Simulation summary

formula & space group & system & theory & remark & result \\
\hline
SnSiO4 & Imm2 & - & TPSS & doubtful & orientationally averaged effective hole mass (harmonic average) 3.226 m_e \\
magnesium tin cadmium oxide (MgSn3Cd2O6) & #99 & P = 4.5 GPa & PBE+D3(BJ) & doubtful: the gap is so narrow that the bands may be inverted & orientationally averaged effective hole mass (harmonic average) 0.693 m_e \\
RbPbIClBr & Pmmm & - & GGA-PBEsol & - & orientationally averaged effective hole mass (harmonic average) 0.129 m_e \\
WMo3S8 & Imm2 & - & GFN1-xTB (tight binding) & doubtful: it relaxed to a cell whose proportions differ from the given one's by over 8% & orientationally averaged effective hole mass (harmonic average) 0.952 m_e; Voigt–Reuss–Hill shear modulus 27.93 GPa; modulus of elasticity (Hill average) 71.82 GPa \\